Calculated properties

With RPBE, we obtain for H at the Σ5 (001) twist grain boundary in fcc Rh (1.38 solute atoms per nm²) (remark: the same calculation in r2SCAN missed its lab check) a segregation energy from its most stable site in bulk Rh (negative if bound) (most stable site) of -0.23 eV.